Computed values

Crystal & Symmetry & Case & Functional & Remark & CBM depth below vacuum [eV] \\
\hline
Hf3GeO8 & P-43m & (100) surface plane, terminated by 2 O, with HfGe beneath, from the bulk band edges & HSE & - & 2.62 \\
FeLi2Br4 & Cmmm & (201) surface plane, Br-terminated, with Li2FeBr2 beneath, from the bulk band edges & r2SCAN+U & - & 3.20 \\
ZnBa2TeO6 & Fm-3m & (100) surface plane, terminated by a half layer of Ba, with O beneath, from the bulk band edges & HSE & - & 2.42 \\
AlYO3 perovskite & - & (001) surface plane, terminated by 2 O, with O beneath, from the bulk band edges & r²SCAN & - & 0.55 \\
TaFeSr2O6 & P2_1/c & (001) surface plane, Sr2O2-terminated, with 2 O beneath, from the bulk band edges & HSE & - & 1.01 \\
Na3GaF6 & P21/c & (010) surface, ending in F over F, from the bulk band edges & r²SCAN & - & 2.27 \\
Zn3HgSe4 & Pmn2_1 & (010) surface plane, Zn2Se2-terminated, with Se beneath, from the bulk band edges & HSE & - & 4.48 \\
CsTiF4 & P4/nmm & (100) surface, ending in CsF over F, from the bulk band edges & HSE & - & 0.07 \\
Ba2BiInS5 & Cmc21 & (010) surface, ending in S over S, from the bulk band edges & HSE & - & 4.05 \\
KNd2CuS4 & Cmcm & (130) surface, ending in half a plane of Cu over K, from the bulk band edges & HSE & 4f levels left out & 3.09 \\
MnAlSi & I4mm & (101) surface, ending in Si over Mn, from the bulk band edges & r²SCAN & - & 4.13 \\
Bi2S3O12 & R-3 & (0001) surface plane, Bi-terminated, with 3 O beneath, from the bulk band edges & HSE & - & 2.36 \\
SnIn2ZnSb4 & I-42m & (001) surface plane, terminated by a half layer of Sb, with ZnSn beneath, from the bulk band edges & r2SCAN+rVV10 & - & 4.69 \\
Ti3Ca2O8 & C2/m & (31-1) surface plane, terminated by 2 O, with Ti beneath, from the bulk band edges & r²SCAN & - & 3.60 \\
PN2H & P2_12_12_1 & (001) surface plane, N-terminated, with H beneath, from the bulk band edges & HSE & - & 2.04 \\
NaLuP2S6 & P-1 & (-112) surface, ending in S (out of 3 S) over S, 2 S (out of 3 S) and S, from the bulk band edges & HSE & - & 3.24 \\